Calculated properties

Q: What does r2SCAN+SOC give for Mg replacing In (MgIn) (next to 4 Ag and 6 Au) in Au3Ag2In3 in #12 (on 1 of 9 sublattice sites)?
A: The density of states within about 0.4 eV of the Fermi level is 0.284 states/eV per atom.

Task: estimate the r2SCAN+rVV10 result for ZrFeNi4 in #216.
Answer: density of states within about 0.4 eV of the Fermi level 0.848 states/eV per atom, spin polarisation near the Fermi level -54.79 % and largest spin moment on one atom 3.229 μB

Q: What does hybrid DFT (HSE06) give for Au replacing Ir (AuIr) (site 3 of 3) in Ca2Ir5B4 in #69 (on 1 of 15 sublattice sites)?
A: The density of states within about 0.4 eV of the Fermi level is 0.122 states/eV per atom.

Q: What does DFT (PBEsol) give for Li replacing Zn (LiZn) in B2 YZn in #221 (on 1 of 16 sublattice sites)?
A: The density of states within about 0.4 eV of the Fermi level is 0.925 states/eV per atom.

Q: What does hybrid DFT (HSE06) give for Sb replacing Sn (SbSn) in Si2GeSn in #44 (on 1 of 8 sublattice sites)?
A: The density of states within about 0.4 eV of the Fermi level is 0.168 states/eV per atom.

Q: What does BEEF-vdW give for Co replacing Fe (CoFe) (site 3 of 6) in MnFe6PtNi8 in #107 (16.7% Co-doped)?
A: The density of states within about 0.4 eV of the Fermi level is 0.922 states/eV per atom, the spin polarisation near the Fermi level is -30.95 %, the net spin moment of the cell is 23.25 μB and the largest spin moment on one atom is 2.902 μB.

Q: What does HISS give for a neutral vacancy on the O sublattice (VO) (site 1 of 4) in CaNbSi2O7 in #5 (33-atom simulation cell)?
A: The density of states within about 0.4 eV of the Fermi level is 0.249 states/eV per atom.

Q: What does DFT (r2SCAN) give for Zn replacing Mg (ZnMg) (site 1 of 2) in Mg2WMoO6 in #146 (on 1 of 8 sublattice sites) (remark: doubtful: the average over energy may be far from the value at the Fermi level itself, and can even change the other way)?
A: The density of states within about 0.4 eV of the Fermi level is 0.250 states/eV per atom.